Calculated properties

C6Cd2N6Os (space group P-31m, No. 162)
functional: r²SCAN+rVV10
crystallographic density D_x: 4.15 g cm⁻³
E_compound − E_competing phases: 140 meV atom⁻¹
cohesive energy E_c: 5.65 eV per atom